Computed values

gaseous W(OH)3 (name: trihydroxotungsten) was studied in r2SCAN-D4//ωB97X-D3(BJ) (remark: not checked against measurements), where its anion vertical detachment energy equals 0.93 eV. Within r2SCAN-D4//ωB97X-D3(BJ), gaseous RhS2 (name: rhodium disulfide) (remark: not checked against measurements; a ground state's spin is unsure; lacks the spin-orbit correction) is found to have an anion vertical detachment energy of 2.77 eV. gaseous Mn(CO)3 (name: tricarbonylmanganese) was studied in ωB97M-V//ωB97X-D3(BJ) (remark: not checked against measurements; the double hybrid and the other functionals disagree; a ground state's spin is unsure; spin-contaminated), where its anion vertical detachment energy equals 1.53 eV. Within ωB97M-V//ωB97X-D3(BJ), gaseous CoCp(NH3) (name: ammine(cyclopentadienyl)cobalt) (remark: not checked against measurements; a structure keeps a stray imaginary mode; the ion is at best metastable) is found to have an anion vertical detachment energy (the anion is in loosely held pieces) of 1.03 eV. gaseous OsCp (name: (cyclopentadienyl)osmium) was studied in B2GP-PLYP-D3(BJ)//ωB97X-D3(BJ) (remark: not checked against measurements; a ground state's spin is unsure), where its anion vertical detachment energy equals 0.75 eV. Within B2GP-PLYP-D3(BJ)//ωB97X-D3(BJ), gaseous CrOCl2 (name: dichlorooxochromium) (remark: not checked against measurements) is found to have an anion vertical detachment energy of 4.09 eV. gaseous Ni(CO)3(CNMe) (name: tricarbonyl(methyl isocyanide)nickel) was studied in PBE0-D3(BJ)//ωB97X-D3(BJ) (remark: not checked against measurements; the double hybrid and the other functionals disagree; the ion is at best metastable), where its anion vertical detachment energy equals 1.18 eV. gaseous Si(SiMe3)F3 (name: trifluoro(trimethylsilyl)silane) was studied in PBE0-D3(BJ)//ωB97X-D3(BJ) (remark: not checked against measurements; the ion is at best metastable), where its anion vertical detachment energy equals 1.11 eV.